DFT results

cubic Co5LiS8 in F-43m, no. 216, at T = 600 K; DFT (r2SCAN); frequency ω at which the normalized cumulative κ_L of 100 nm grains reaches 50% 76 cm^-1; frequency ω at which the normalized cumulative κ_L of 100 nm grains reaches 90% 160 cm^-1
orthorhombic magnesium orthogermanate in Imma, no. 74, at T = 600 K; DFT (r2SCAN); frequency ω at which the normalized cumulative κ_L of 100 nm grains reaches 50% 112 cm^-1; frequency ω at which the normalized cumulative κ_L of 100 nm grains reaches 90% 334 cm^-1
triclinic B2GaLi3O6 in P-1, no. 2, at T = 300 K; DFT (r2SCAN); frequency ω at which the normalized cumulative κ_L of 100 nm grains reaches 50% 81 cm^-1; frequency ω at which the normalized cumulative κ_L of 100 nm grains reaches 90% 201 cm^-1
rhombohedral cesium dodecachloro-closo-dodecaborate in R-3, no. 148, at T = 300 K; DFT (r2SCAN); frequency ω at which the normalized cumulative κ_L of 100 nm grains reaches 50% 19 cm^-1; frequency ω at which the normalized cumulative κ_L of 100 nm grains reaches 90% 41 cm^-1